{"compound": "Lu2TaNbO8", "space_group": "Immm", "system": "+2.4% uniaxial strain along [001], other dimensions held", "method": "GGA-PBEsol", "remark": "doubtful", "electron band mass [mₑ]": 0.99}
{"compound": "InGa5Sc2N8", "space_group": "P-42m", "system": "ε_[001] = +2%, uniaxial", "method": "GGA-PBEsol", "cell volume per atom [Å^3/atom]": 13}